Computed values

first intermediate in the aqueous cleavage of the Si-Si bond of SiH(OSiH3)(SiH3)-SiH3 (a cluster model of silicon's native oxide) by HF2⁻ with NH4⁺, 3 further explicit waters, etchant at 1 mol/L, its parts already together, associative path; at this point: adduct | ωB97M-V/SMD//B3LYP-D4 | Si-Si Wiberg bond order (bond to the leaving group): 0.97 | intrinsic atomic orbital charge on the central Si: 0.66 e | intrinsic atomic orbital charge on the leaving Si: 0.38 e | Si-F Wiberg bond order (new bond): 0.16
OH-terminated MgO(111) (initial bridging hydroxyl density 13.1 nm⁻²) with 13.1 OH/nm² exchanged for Br, A = 0.92 nm² per surface cell | r2SCAN+rVV10 (remark: a rebuilt layer, which a real surface needn't reach) | mean Bader charge before the modification (surface Mg bonded to 3 Br of the added atoms): 1.75 e | mean Bader charge after the modification (surface Mg bonded to 3 Br of the added atoms): 1.73 e | mean length of the intact back bonds to O before the modification (surface Mg bonded to 3 Br of the added atoms): 2.102 Å | mean length of the intact back bonds to O after the modification (surface Mg bonded to 3 Br of the added atoms): 2.021 Å
H2O2 adsorbed on the clean In0.5Ga0.5As(110) surface, non-dissociative adsorption, θ = 0.69 nm⁻² | r2SCAN+rVV10 (remark: this method missed its lab check; the alloy is an ordered stand-in; at best metastable, as a reacted form is lower in r2SCAN+rVV10) | adsorption energy (negative if bound): -0.91 eV
hydrogenated silicon-rich silicon nitride (SRN, a-SiN:H, H atomic fraction 13%) represented by Si52N56H16, reaction Si-H + HCl → Si-Cl + H2 of one molecule with one Si-H bond, typical Si–H bond (1.48 Å), Si coordinated by 1 H + 2 N + 1 Si, leaving H bonded to 1 Si | r2SCAN on r2SCAN+rVV10 geometries (remark: barely checked against measurements; the glass is a bond-switching model; probably about 0.2 eV too low, to judge by coupled cluster on molecules; the highest of 2 saddles; a higher saddle may lie on the way) | transition-state energy (relative to the free gas and the empty glass): 1.84 eV | activation barrier (from the molecule's lowest state beside the bond): 1.03 eV
Si on C's site near the interface of SiO2 on the polar faces of 4H-SiC (model 3), 5.8 Å into the 4H-SiC from interface 2, the C face, (000-1), of 4H-SiC against SiO2, at a site bonded to 4 Si, Fermi level at the VBM of 4H-SiC, against Si and graphite | HSE06 (remark: one site in one model; not checked against measurements) | formation energy (charge +2): 4.35 eV | formation energy (charge +1): 4.11 eV | formation energy (charge 0): 4.44 eV
GaP (F-43m) with Mg on 3.12% of the Ga sites (7.7×10²⁰ cm⁻³), periodic array of neutral dopants, at the undoped r2SCAN lattice, no spin-orbit coupling | TASK on r2SCAN geometries (remark: not checked against measurements) | band velocity relative to the undoped band's (corrected for the array's band folding, at the Fermi surface): 0.94 | spectral weight kept by the unfolded band (at the Fermi surface): 93 % | share of the band on Mg (at the Fermi surface): 0.6 % | share of the band on the replaced atom before doping (at the Fermi surface): 0.8 %
scission of surface-bound CF3C(O)2CC(CF3)O into surface-bound CC(CF3)O and CF3C(O)O on Rh(100) | harmonic transition-state theory on RPBE//rev-vdW-DF2 | log10 of the forward rate constant in s⁻¹ (200 °C): 8.2 | log10 of the forward rate constant in s⁻¹ (300 °C): 9.1 | log10 of the forward rate constant in s⁻¹ (400 °C): 9.8 | log10 of the backward rate constant in s⁻¹ (300 °C, per site at unit coverages): -5.2
tetragonal SrTiO3 [I4/mcm], Ir on Ti's site, charge +1, spin 1, about C1 symmetry, nucleus: O with 1 Ti at 1.94 Å, 1 Ir at 1.98 Å and 2 Sr at 2.72 to 2.74 Å, 1.98 Å from the atom with the most spin | DD-PBE0 on HSE06 geometries (remark: some of the distortion may be the host's own) | isotropic ¹⁷O hyperfine coupling a: -0.62 MHz | axial ¹⁷O hyperfine coupling b (A∥ = a + 2b): -3.77 MHz | quadrupole coupling eQVzz/h of ¹⁷O: -5.36 MHz | net spin on the atom (in its Voronoi cell): 0.045 electrons
interstitial B at the coincidence interface of tetragonal MoSi2(110) with β-Si3N4(0001), 1 solute per 0.53 nm², 3:1 surface unit cell match, twist angle 29.9°, Si3N4 strain 3.1% and 2.8% | PBEsol (remark: the same calculation in r2SCAN missed its lab check; an idealized interface, with no sites tried inside the Si3N4; the fracture surfaces are metastable; holds only for this coverage, as the guest rebuilds the face; includes a transfer of charge that parted faces wouldn't have) | Rice-Wang change in the work of separation per solute atom (negative if embrittling) (solute on the Si3N4 fracture surface): -0.21 eV
HfHF* dissociation to HfH* + F* on the HfN(100) surface exposing both Hf and N | optB88-vdW//rev-vdW-DF2 (remark: this method puts whole depositions too far uphill) | reaction energy (each species adsorbed separately): 0.82 eV
bare RuAl(110), ordered monolayer of the amine C10H6F17N (R-NH2 → RNH2*, R = 1H,1H,2H,2H-perfluorodecyl), 2.66 molecules per nm², 1 per cell | rev-vdW-DF2 (remark: r2SCAN+rVV10's magnetism here may be an artefact) | number of gauche bonds in the tails: 0 per cell | mean number of bonds to the surface: 1 per molecule | bond length from the molecule's N to the surface's Ru: 2.24 Å
elementary step (CH3)2NNH2* → N(CH3)2* + NH2* on Ru(0001) at an O precoverage of 9.8 nm⁻², lateral cell area: 1.02 nm² | harmonic transition-state theory on RPBE//rev-vdW-DF2 (remark: may be too fast, as any rise to the separated fragments isn't counted) | log10 of the forward rate constant in s⁻¹ (200 °C): 6.8 | log10 of the forward rate constant in s⁻¹ (300 °C): 8.0 | log10 of the forward rate constant in s⁻¹ (400 °C): 8.9
amorphous InGaZnO4 with a low mass density of 4.75 g cm⁻³, O atom (neighbours Zn at 2.03 Å (which has 4 O), In at 2.06 Å (3 O), In at 2.08 Å (5 O); 5.52 Å from the defect) at an O vacancy holding one H (charge 0; as H on metal; the missing O was bonded to 1 In, 1 Ga and 1 Zn; nearest metals In at 2.1 Å, Zn at 2.1 Å, Ga at 3.0 Å, Ga at 3.5 Å and Zn at 3.7 Å) | r2SCAN (remark: not checked against measurements; a learned potential made the glass; this form is never the stable one in HSE06) | isotropic ¹⁷O hyperfine coupling: -65.0 MHz | principal ¹⁷O hyperfine value (smallest in size): -43.0 MHz | principal ¹⁷O hyperfine value (middle in size): -43.0 MHz | principal ¹⁷O hyperfine value (largest in size): -109 MHz
bare (111)-oriented platinum surface, ordered monolayer of the carboxylic acid C19H38O2 (R-COOH → RCOO* + ½ H2, R = octadecyl), packing density 4.28 molecules/nm², 2 per supercell | r2SCAN+rVV10 on rev-vdW-DF2 geometries (remark: this kind of calculation missed its lab check; such changes were mostly too negative) | change in work function on coating: -2.01 eV
bare cubic TaN(100), distorted, C atom (bonded to H, 2 C and Mg, and to Ta of the surface; C-C 1.42 to 1.43 Å, C-Mg 2.38 Å, C-surface Ta 2.81 Å) of intact adsorbed MgCp2, coverage 0.65 per nm² | r2SCAN on r2SCAN+rVV10 geometries (remark: the thin slab distorts; the surface is metastable, as it has a lower form; partly dissociated, with a bond stretched by over 18%) | Bader charge of C (ground state): -0.30 e | Bader charge of C (with the core hole, counting its charge): -1.34 e | adsorbate's gain of Bader electrons with the core hole (which overstates the charge transfer): 0.61
adatom of Cl on the Se face of free-standing Janus 2H-WSSe monolayer | HSE06 (remark: not checked against measurements) | formation energy when neutral (from Cl2 gas): 0.66 eV